First-principles data

B-doped diamond (C) with N_B = 10^19 cm⁻³ and T_growth = 1700 °C
functional: our DFT code (r2SCAN)
remark: in holes, at the solubility limit
log₁₀(doping limit/cm⁻³): 20.28

NV defect in the −1 charge state in zinc-blende SiC with germanium in the side position and tin in the back position at a strain of (+2%, +0.8%, 0%)
functional: r2SCAN hyperfine tensor
dipolar part b of the ¹³C hyperfine tensor at C1: 24.6 MHz

film of TiN 10 nm thick with scandium segregated at its Σ5(210) grain boundaries
functional: DFT (PBE)
Cu solution energy: 0.832 eV
energy barrier for Cu migration: 0.979 eV
GB energy: 1.63 J/m2

Zn4SiTe6 in P-421m
functional: r2SCAN+rVV10
calculated E_g: 1.54 eV

CuAlS2, doped with 10^19.58 cm⁻³ Be, grown at 720 °C with anion share 1 and copper share 0.95
functional: HSE (33% exact exchange) defect energies with mass action
log10 hole carrier concentration (cm-3): 16.42
log10 of the compensating charge concentration in cm⁻³: 18.99
thermodynamic supersaturation: -0.0554 eV

Pb(OH)Cl in C2/m, (001) surface
functional: r2SCAN+rVV10
surface energy per unit area: 0.25 J/m2

LuZr₃ in #221
functional: DFT (PBE)
calculated E_g: 0.00 eV

Ca2PN3 in Cmce
functional: DFT (r2SCAN)
net magnetization: 0.00 μ_B/atom

Pb₂Cd(BO₃)₂ in #147
functional: hybrid DFT (HSE06)
calculated E_g: 4.30 eV

Ga-doped Ge (10^16.1 cm⁻³) grown at 700 °C
functional: VASP (PBEsol with hybrid band edges)
log10 hole carrier concentration (cm-3): 16.10
acceptor transition level relative to the VBM: 0.00817 eV

doped GaAs layer (d = 0.6 µm, N = 1·10¹⁵ cm⁻³)
functional: DFT (PBEsol)
mixing energy relative to the binary end members: 0.0 meV atom⁻¹

Pd on Pd(100) at −2% strain, at 560 K and 5 ML/s
functional: DFT (PBE)
surface diffusion barrier on terraces: 0.703 eV